| crystal | symmetry | system | method | remark | result |
|---|---|---|---|---|---|
| HfZrSn | Pnma | neutral Hf-on-Sn antisite, 24-atom cell | vdW-DF2 | - | density of electronic states g(E) within roughly 0.4 eV on either side of the Fermi level 0.859 states/eV per atom |
| InGa2AsSb2 | Pm | Ge substituting for As (next to 4 Ga), 1 in 4 | HSE06 | - | calculated largest eigenvalue gap in the neighborhood of the Fermi level 0.349 eV; calculated occupied-unoccupied gap 0.000 eV |
| Au2S5SeTh2Tl2 | Amm2 | - | PBE0 | - | median ħω of optical transitions 6.085 eV |
| iron nickel boride FeNiB | Pmma | neutral V_B center (next to 3 Fe and 6 Ni), 36-atom cell, from the pure elements | MACE-MPA-0 (machine-learned potential) | - | E_f 1.20 eV |
| AgCuZn2 | R-3m | (11-20) surface, 6.9 Å film | PBEsol | doubtful | density of electronic states g(E) within roughly 0.2 eV on either side of the Fermi level 0.407 states/eV per atom |
| Ba3Hf2BiO9 | P-3 | Y substituting for Ba (site 2 of 2), 1 in 9 | HSE06 | doubtful: it includes the strain energy of another functional's geometry | substitution energy E_sub -1.47 eV |
| Mg-Hf-Pd compound MgHfPd2 | P6_3/mmc | neutral Pd_Mg center, 32-atom cell, from the pure elements | PET-OMat-S (machine-learned potential) | - | E_f 0.20 eV |
| hafnium platinum telluride Hf6PtTe2 | P-62m | (10-10) surface plane, 6.6 Å film | r2SCAN | - | average nearest-neighbor distance 2.830 Å; z_max − z_min of the slab's atomic positions 4.704 Å; closest atom–atom distance 2.625 Å |
| copper aluminum selenide CuAlSe2 | P4_2/m | (101) surface plane, 8.3 Å film | r2SCAN | - | ionization energy 5.89 eV |
| As2PSc4Se | P4/mmm | - | HSEsol | - | mean atomic volume 19.3 A^3/atom |
| ScZrRuAg | P4mm | (110) surface, 9.0 Å film | PET-OMat-S (machine-learned potential) | - | γ_surf 1.30 J m-2 |
| strontium hafnium tin oxide Sr2HfSnO6 | I4/m | - | PBE0@PBE | - | calculated energy gap 6.66 eV |